the gas-phase reaction HfCp2Cl2 + Si(OH)(NH2)3 → Hf(OSi(NH2)3)CpCl2 + CpH, second reactant: a molecular model of a silanol on nitride; surface modeled: silicon nitride by ωB97M-V//ωB97X-D3(BJ) (remark: not checked against measurements; the new group bends back onto the metal, which a surface may not allow) -> enthalpy change of the reaction at 298 K -32.3 kJ mol⁻¹, Gibbs free energy of the products relative to the reactants at 100 °C and 1 bar -27.2 kJ mol⁻¹, Gibbs free energy of the products relative to the reactants at 200 °C and 1 bar -25.0 kJ mol⁻¹, Gibbs free energy of the products relative to the reactants at 300 °C and 1 bar -22.6 kJ mol⁻¹, Gibbs free energy of the products relative to the reactants at 400 °C and 1 bar -20.0 kJ mol⁻¹